DFT results

r2SCAN gives a zinc dopant on an aluminum site in MoSi2-type Au₂Al (1 in 16) an energy of substitution of 0.5 eV.
PBEsol predicts that the (100) surface plane of Al₄PAs₂Sb (space group No. 121) (5.7 Å film) has a computed band gap of 0.5 eV.
PET-OMat-S (machine-learned potential) gives a germanium dopant on a silicon site in Nb₂MnSi₂ (space group No. 127) (1 in 12) (remark: not the ground state) an energy of substitution of 0.7 eV.
MACE-MPA-0 (machine-learned potential) predicts that a neutral indium vacancy in Sc₃CoIn₂ (space group No. 123) (24-atom cell, from the pure elements) has a formation energy of 1.8 eV.
rev-vdW-DF2 gives Sn substituting for V in CV2 (space group P-3m1) (1 in 18) an average DOS within approximately ±0.4 eV of the Fermi level of 0.600 states/eV per atom.
r2SCAN+rVV10+SOC gives the (11-20) surface plane of LaYZn₂In₂ (space group No. 164) (7.0 Å film) an average DOS within approximately ±0.2 eV of the Fermi level of 0.898 states/eV per atom.
r2SCAN gives neutral selenium on the tellurium site in In₅Te₂SeS₂ (space group No. 12) (30-atom cell) an average outward movement of the atoms coordinating the defect site of -0.110 Å and a largest host-atom relaxation distance of 0.123 Å.
PET-MAD-S 1.6 (machine-learned potential) gives Ta₃Nb₂Se₄ (space group No. 8) a vt (polycrystal) of 2.527 km/s and a Debye temperature derived from elastic moduli of 316.4 K.
r2SCAN predicts that an antimony dopant on a nitrogen site (site 2 of 2) in orthorhombic zinc silicon nitride (1 in 16) has an energy of substitution of 7.2 eV.
r2SCAN predicts that Zr2FePtAs2 (space group I-42d) has a hole conductivity effective mass (directional harmonic mean) of 1.078 m_0.
PBEsol predicts that the (001) surface plane of Ta₂Cr (space group No. 139) (19.3 Å film) has a computed band gap of 0.0 eV.
PET-MAD-S 1.6 (machine-learned potential) gives YCu₄Zn₂ (space group No. 139) (remark: without LO-TO splitting) a top zone-centre optical mode of 272 cm-1.